DFT results

When the (110) surface of Pd2NiAu (P4/mmm) (3.9 Å film) is calculated with HSE12 (remark: doubtful: the cells may be in different spin or electronic states, so their differences needn't come from the stated change), the magnetic moment per atom is 0.5 μB/atom.
We ran HSE06+D3(BJ) on a sheet of Ta2CrS6 (C2/m) (2 layers) and found that its magnetic moment per atom is 0.3 μB/atom.
When Co3Pt (I4/mmm, #139) is calculated with PBEsol, the magnetic moment per atom is 1.4 μB/atom.
When the (110) facet of Heusler Co2MnGa (Fm-3m, #225) (8.0 Å thick) is calculated with r²SCAN, the magnetic moment per atom is 1.4 μB/atom.
When a thin film exposing the (001) face of MoCo2 (thickness ≈ 8 Å, indexed as {0001} in the underlying hexagonal cell) is calculated with HISS, the magnetic moment per atom is 1.1 μB/atom.
We ran HSE06 on a thin film exposing the (11-20) face of BaNiF6 (roughly 11 Å in thickness, outermost F sites occupied by Cl) (remark: doubtful: the run may have ended in a false, metastable or unconverged electronic or spin state) and found that its magnetic moment per atom is 0.1 μB/atom.
When the (11-20) facet of NaSmSe2 (R-3m, #166) (6.3 Å thick) is calculated with PBEsol, the magnetic moment per atom is 1.2 μB/atom.
When the (10-10) facet of Ni5Al (P-62m, #189) (3.7 Å thick) is calculated with HSE06, the magnetic moment per atom is 0.7 μB/atom.
We ran r²SCAN on the (11-20) facet of IrCo2Pt (R-3m, #166) (6.6 Å thick) and found that its magnetic moment per atom is 1.3 μB/atom.
When a thin film exposing the (101) face of Fe2Co2Pd (~11 Å thick, indexed on the ordered crystal's axes) is calculated with N12, the magnetic moment per atom is 1.8 μB/atom.
We ran HSE12 on a thin film exposing the (010) face of RbCo3O6 (approximately 13 Å thick, indexed in the ordered unit cell, with Ir on the outermost Co sites) and found that its magnetic moment per atom is 0.2 μB/atom.
When the (100) facet of Rb2CrCl4 (I4/mmm, #139) (7.4 Å thick) is calculated with r²SCAN, the magnetic moment per atom is 0.6 μB/atom.